Simulation summary

Formula, Symmetry, Case, Functional, Remark, Result
aqueous [ReO3(C2H4NO2)(H2O)], -, "distorted octahedral, singlet, ligand bound by 1 amine N and 1 carboxyl O; ligand, in any protonation state: glycinate", ωB97M-V/SMD//B3LYP-D4 with no outer waters, -, intrinsic atomic orbital (IAO) charge of the Re atom 2.17 e; intrinsic-atomic-orbital partial charge of the glycinate ligand -0.36 e; avg. O(oxo) IAO charge -0.65 e; total IAO partial charge of the H₂O ligand 0.15 e; IAO partial charge of the most positively charged hydrogen atom 0.442 e
reaction Ru(cymene)(tmm)* → Ru(cyclo[C(C(CH3)2)CHCHC(CH3)CHCH])(tmm)* + H* on Ru(0001) precovered with 7.5 NH per nm², -, "1.59 nm² cell, cymene: p-cymene, tmm: trimethylenemethane", harmonic transition-state theory on r²SCAN+rVV10//rev-vdW-DF2, "the same calculation in rev-vdW-DF2 missed its lab check on clean surfaces' barriers; the layer has a lower arrangement that the search missed; any barrier to entering the layer is left out; may be too fast, as any rise to the separated fragments isn't counted", "log10 of the probability of reaction per impinging gas molecule at 300 °C, provided the layer does not block it -0.8"
CoCl₂(101̄4) with a single CoCl₂ unit added, -, "reaction Co* + 2 Cl* + CH3OH(g) → CoCl(OCH3)(g) + HCl(g) at the added Co atom (originally bonded to 4 Cl), A = 1.49 nm² per surface cell", r²SCAN+rVV10, this method missed its lab check on which materials etch, energy change of the overall reaction per etched atom 2.04 eV
Si, "Fd3̄m, cubic", "cobalt interstitial at the 90° Shockley partial, Burgers vector 1/6⟨112⟩, line along ⟨110⟩, glide plane (111), core structure: glide set, with the single-period reconstruction, one defect per 15.4 Å of line", r²SCAN, -, "shortest bond length of Co at the dislocation core in the 0 charge state 2.21 angstrom; Löwdin charge on Co at the dislocation core in charge state 0 0.48 e; Hirshfeld moment on the Co atom at the dislocation core (q = 0) 0.58 Bohr magnetons; lowest-energy site to core center distance (q = 0) 1.6 angstrom; excess Voronoi volume of its most stable site in the clean dislocation core, for charge state 0 -1.7 %"
NbP, "I4₁md, tetragonal", "freestanding 0.67 nm (100) film, 4 atomic planes, ordered array of 2.6 N adatoms per nm² on the upper surface", RPBE on rescaled r²SCAN geometries, not checked against measurements, "adsorption energy per N atom relative to ½ N₂ (negative = bound, no ZPE) -1.16 eV"
dissociation of BH₂N(C(CH₃)(NCH(CH₃)₂))(CH(CH₃)₂)* into iPr-amd* and BH₂* on the Co(0001) surface, -, "iPr-amd: N,N'-diisopropylacetamidinate", optB88-vdW//rev-vdW-DF2, "the same calculation in rev-vdW-DF2 missed its lab check; a lower, chelated state may have been missed", activation energy from the adsorbed reactant 0.96 eV
AlN, -, "H-Ti pair (Hᵢ–Ti_Al), M_tot = 0 μ_B at q = +2, M_tot = 1 μ_B at q = +1, metastable state at q = +1", HSE06 + one-dimensional multiphonon theory, "one charge is never the lowest (negative U); the pair isn't bound at some charges; from an extrapolated curve; other routes probably dominate; depends on where the coupling is taken; such values missed their lab check badly, and real capture can be far faster", "electron capture cross section by direct multiphonon emission at room temperature for the defect in charge state +2 5.5e-19 cm²; electron capture cross section by direct multiphonon emission at 150 K for the defect in charge state +2 6.2e-19 cm²; electron capture cross section by direct multiphonon emission at 450 K for the defect in charge state +2 1e-18 cm²; electron capture coefficient Cn at room temperature by direct multiphonon capture, initial charge state +2 1.2e-11 cm³/s; Ea of the electron capture cross section around 300 K, defect initially in charge state +2 0.02 eV"
amorphous In-Zn-O with In:Zn = 1:2, -, "O atom (bonded to 2 In and 2 Zn; 3.44 Å from the defect) at an O vacancy (charge 0; the missing O was bonded to 4 Zn; nearest metals Zn at 1.4 Å, Zn at 1.6 Å, Zn at 1.7 Å, Zn at 2.3 Å and Zn at 3.1 Å)", r²SCAN, such values missed their lab check; a learned potential made the glass, ¹⁷O quadrupolar coupling constant C_Q 1.70 MHz; asymmetry ηQ of the quadrupole coupling tensor 0.67
"SiH₄* → SiH₃* + H* on W-precovered, Si-terminated tetragonal WSi₂(112) (18.5 W/nm²)", -, lateral cell area: 1.24 nm², harmonic transition-state theory on rev-vdW-DF2, "this method missed its lab check on clean surfaces' barriers; an adsorbed state may be short-lived; the surface itself rearranges; the layer rearranges into a higher form than its reference, and a lower one may exist; the layer is metastable; only an estimate, as no saddle converged", log10 of the reverse reaction rate per site in s⁻¹ at unit coverages and 300 °C 0.3
dissociation step *CH₃NCH₂ → *CH₃N + *CH₂ on the (110) facet of CoSi₂ terminated by both Co and Si, -, -, harmonic transition-state theory on r²SCAN+rVV10//rev-vdW-DF2, the same calculation in rev-vdW-DF2 missed its lab check on barriers, log10 of the forward rate constant in s⁻¹ at 200 °C 5.8; log10 of the forward rate constant in s⁻¹ at 300 °C 7.1; log10 of the forward rate constant in s⁻¹ at 400 °C 8.0; log10 of the reverse reaction rate per site in s⁻¹ at unit coverages and 300 °C -1.8; log10 of the probability of reaction per surface impingement from the gas at 300 °C 0.0
HCOO adsorbed on Ir(100), -, lateral cell area: 1.19 nm², RPBE//rev-vdW-DF2, -, "mean formation energy per adsorbate at 0.8 per nm², referenced to H₂O(g), CH₄(g) and H₂(g) 1.82 eV; mean formation energy per adsorbate at 2.5 per nm², referenced to H₂O(g), CH₄(g) and H₂(g) 1.85 eV; mean formation energy per adsorbate at 3.4 per nm², referenced to H₂O(g), CH₄(g) and H₂(g) 1.85 eV; mean formation energy per adsorbate at 5.0 per nm², referenced to H₂O(g), CH₄(g) and H₂(g) 1.91 eV; mean formation energy per adsorbate at 6.7 per nm², referenced to H₂O(g), CH₄(g) and H₂(g) 1.96 eV; mean formation energy per adsorbate at 7.6 per nm², referenced to H₂O(g), CH₄(g) and H₂(g) 2.19 eV"
amorphous SiO2 with 4.1 OH per nm², -, "O atom (in CH5OSi; bonded to H and Si; accepting an H bond from O) of the adsorbed product of the step O-SiHMe(OEt)* + H2O → O-SiHMe(OH)* + EtOH (earlier: SiHMe(OEt)2 binds at O-H and loses OEt as EtOH), coverage 0.69 per nm²", r²SCAN ΔSCF on r²SCAN+rVV10 geometries, "not checked against measurements; one small patch, and a learned potential made the glass; the surface is metastable, as it has a lower form; the product may have lower forms", O 1s CLS relative to O coordinated to 2 H in an isolated H₂O molecule -1.16 eV; initial-state contribution to the O 1s core-level shift relative to O bonded to 2 H in gas-phase H₂O 0.99 eV; final-state relaxation contribution to the O 1s chemical shift from oxygen bonded to 2 hydrogen atoms in the free H₂O molecule -2.15 eV
V_C near the SiO₂/4H-SiC(112̄0) interface, -, "2.3 Å into the 4H-SiC from interface 1, at a site bonded to 4 Si, Fermi level at the VBM of 4H-SiC, against graphite", r²SCAN, one site in one model; involves a charge that breaks a bond of the interface's own; not checked against measurements, formation energy of the defect with charge q = -1 4.79 eV; formation energy of the defect with charge q = -2 7.52 eV
reaction SiH3Cl* → SiH2Cl* + H* on Si-terminated PtSi(011) (axes b < a < c) precovered with 4.4 PF3 per nm², -, lateral cell area: 1.58 nm², r²SCAN+rVV10//rev-vdW-DF2, the same calculation in rev-vdW-DF2 missed its lab check on clean surfaces' barriers; the layer has a lower arrangement that the search missed; counts from the reactant's rearranged layer; the search may have missed a lower arrangement of the layer; any barrier to entering the layer is left out; the top lies below the separated reactants or products, ETS − E(gas-phase reactant) -0.32 eV
La-for-Mo substitution in a freestanding 2H-phase MoTe₂ monolayer, -, -, r²SCAN+rVV10, "a lower bound, as the guest's own compounds aren't counted; not checked against measurements", "formation energy when neutral (Mo-rich, with La from double-hcp La) -0.21 eV; formation energy when neutral (Te-rich, with La from double-hcp La) -0.87 eV"
gas-phase dissociative electron attachment e⁻ + Si(OMe)3(acac) → Si(OMe)2(acac)⁻ (rearranged) + OCH3, -, acac: acetylacetonato, r²SCAN-D4//ωB97X-D3(BJ), not checked against measurements, 0 K thermochemical threshold energy 2.47 eV
hydroxylated hexagonal La₂O₃(0001) (10.0 OH/nm²), -, "surface O atom (bonded to H and 2 La, and to Zr of the adsorbate; 0.1 Å above the adsorbate-free surface's top heavy atom) beside the adsorbed product of the step O-H* + Zr(NMe2)4 → O-Zr(NMe2)3* + HNMe2, surface concentration Γ = 0.83 nm⁻²", HSE06 ΔSCF on r²SCAN+rVV10 geometries, "its lab check passed, but had no case like this; one of several forms of this termination; the surface is metastable, as it has a lower form; the substrate's O line converged slowly; the product may have lower forms; a little less sure, as it converged slowly", O 1s binding energy shift relative to the substrate peak 2.73 eV
rhombohedral perovskite LaAlO₃, -, "vacancy-N pair (VAl–NO), charge-state-specific ground-state geometry", HSE06, "rough, as the host's stress is far from linear; the supercell may bias an open shell's anisotropy; it may have changed its form; not checked against measurements", ε(+2/+1) − E_VBM at -2% biaxial (001) strain 1.624 eV
porous organosilicate glass (SiCOH) with two methyl groups to three Si (modelled as Si27C18O45H54), -, one NO molecule, transition-state theory on PBE0-D3(BJ) on r²SCAN+rVV10 geometries, "not checked against measurements; the glass is a bond-switching model; the search can miss sites where the gas takes an electron or reacts; uncertain by an order of magnitude or more; a real film may be far more permeable; in some cells the top is approximate, as no saddle converged, or a lower path may be missing", "log10 of the permeability coefficient in mol/(m·s·Pa) at infinite dilution and 25 °C, median over 5 simulation cells -11.4; log10 of the permeability coefficient in mol/(m·s·Pa) at infinite dilution and 200 °C, median over 5 simulation cells -11.9; log10 of the permeability coefficient in mol/(m·s·Pa) at infinite dilution and 400 °C, median over 5 simulation cells -12.1"
TaN, "P6̄2m, hexagonal", "Pd on the N site (PdN), rich limits from the elemental reference phases or the onset of spontaneous vacancy formation, neglecting secondary compound phases", optB86b-vdW on r²SCAN geometries, not checked against measurements; may not be converged with the cell's size, dissolution energy of Pd from bulk Pd (Ta-rich) 5.22 eV; dissolution energy of Pd from bulk Pd (N-rich) 7.90 eV
protonolysis reaction SnCl₄ + CH₃C(O)OH → Sn(CH₃C(O)O)Cl₃ + HCl in the gas phase, -, -, ωB97M-V//ωB97X-D3(BJ), -, ratio of the Eckart tunneling-corrected to the uncorrected rate constant for the highest TS at 100 °C 1; ratio of the Eckart tunneling-corrected to the uncorrected rate constant for the highest TS at 200 °C 1; ratio of the Eckart tunneling-corrected to the uncorrected rate constant for the highest TS at 300 °C 1; ratio of the Eckart tunneling-corrected to the uncorrected rate constant for the highest TS at 400 °C 1
"MgCp2 adsorbed on hydroxylated monoclinic HfO2(001), with 7.6 bridging OH per nm²", -, "coverage 0.95 × 10¹⁴ cm⁻², molecular state", r²SCAN+rVV10, "partly dissociated, with a bond stretched by over 18%", Bader net charge on the adsorbed molecule or its fragments 0.16 e; adsorbate-induced shift of the vacuum level 0.51 eV
first transition state in the aqueous cleavage of the B-O bond of B(OH)2-OSi(OH)3 (a cluster model of borosilicate glass) by F⁻, -, "1 further explicit water, etchant at 1 mol/L, associative path; at this point: B-F forms", ωB97M-V/SMD//B3LYP-D4, -, Wiberg bond index of the B–O bond to the leaving group 0.88; net atomic charge of the boron centre from intrinsic atomic orbitals 0.94 e; leaving O atom charge (IAO) -0.90 e; Wiberg bond index of the forming B–F bond 0.23
TaC, "Fm3̄m, cubic", "free-standing [110] nanowire (d = 0.6 nm), wire stoichiometry Ta₄C₄, 8 atoms in the 1D unit cell", r²SCAN, "magnetic here, unlike the bulk, perhaps spuriously", average change in bond distances from the unrelaxed bulk cut to the optimized geometry -4.1 %; maximum transverse internuclear separation d_max in the wire 4.9 angstrom